{"formula": "MnCoGe", "sg": "Pnma", "case": "(010) surface, 7.4 Å film", "xc": "r2SCAN meta-GGA", "computed band gap [eV]": 0.00}
{"formula": "MnPdNi4", "sg": "P-1", "xc": "BEEF-vdW", "D(E) averaged from about 0.4 eV below to about 0.4 eV above E_F [states/eV per atom]": 1.159, "spin polarisation of the electronic states near the Fermi level [%]": -38.11, "largest atomic spin magnetic moment [μB]": 3.424}
{"formula": "Y2RhGa3", "sg": "#194", "xc": "GGA-PBEsol", "V/N [Å³/atom]": 18.2}
{"formula": "FeAg4Pd2Cu2", "sg": "Cm", "xc": "GGA-PBEsol", "mass per unit volume [g/cm3]": 10.52, "average nearest-neighbor distance [Å]": 2.614, "a [Å]": 11.22, "b [Å]": 3.922, "length of lattice vector c [Å]": 8.137, "angle β between the conventional lattice vectors a and c [deg]": 133.2}
{"formula": "Y10In3Sn3", "sg": "#189", "case": "bismuth-on-tin substitution, 1 in 6", "xc": "r2SCAN meta-GGA", "a [Å]": 8.974, "length of lattice vector c [Å]": 6.690, "mean distance between the dopant and its 11 nearest neighbours [Å]": 3.427, "relative change in mean atomic volume [%]": 0.141}
{"formula": "MgGeN2", "sg": "#122", "xc": "GGA-PBEsol", "formation enthalpy [eV/atom]": -0.68}
{"formula": "Mg2HfZr3In2", "sg": "#69", "xc": "PET-OMat-S (machine-learned potential)", "V/N [Å³/atom]": 21.8}
{"formula": "TiNbSi2As2", "sg": "P4mm", "case": "neutral As vacancy (next to 4 As, 4 Nb and 1 Ti), 24-atom cell", "xc": "r2SCAN meta-GGA", "D(E) averaged from about 0.4 eV below to about 0.4 eV above E_F [states/eV per atom]": 0.386}